Computed values

crystal & space group & case & method & remark & result \\
\hline
D019 Rh$_{3}$Mo & - & averaged over orientations, single crystal with fully diffuse surfaces & RPBE + a Boltzmann size-effect model & not checked against measurements; its bulk resistivity comes from a calculation that missed its lab check & square-wire resistivity at 295 K (5 nm wide) 41.6 μΩ cm; square-wire resistivity at 295 K (10 nm wide) 31.4 μΩ cm; square-wire resistivity at 295 K (20 nm wide) 26.2 μΩ cm; square-wire resistivity at 295 K (50 nm wide) 23.1 μΩ cm \\
Mg2Ni3P & R-3m & (0001) top surface, current along [11-20], single crystal with fully diffuse surfaces & r2SCAN + a Boltzmann size-effect model & not checked against measurements; its bulk resistivity comes from a calculation that missed its lab check & square-wire resistivity at 295 K (5 nm wide) 62.4 μΩ cm; square-wire resistivity at 295 K (10 nm wide) 43.5 μΩ cm; square-wire resistivity at 295 K (20 nm wide) 34.0 μΩ cm \\